Computed values

| Crystal | Symmetry | System | Functional | Remark | Result |
|---|---|---|---|---|---|
| In4AsP3 | P-43m | chlorine-on-phosphorus substitution, ordered alloy | G₀W₀@r²SCAN + r²SCAN+rVV10 relaxation energies | not converged with the cell's size; not checked against measurements | (2+/0) level relative to the valence band maximum 1.01 eV |
| anatase TiO2 | I41/amd | Rh on Ti's site | DD-RSH-CAM | less sure for a partly filled d or f shell | (3+/+) level relative to the valence band maximum 1.60 eV; (3+/+) level's depth below the conduction band minimum 3.06 eV; (+/0) level relative to the valence band maximum 1.63 eV; donor ionization energy (+/0) 3.03 eV; acceptor ionization energy (0/-) 2.39 eV; (0/-) level's depth below the conduction band minimum 2.27 eV |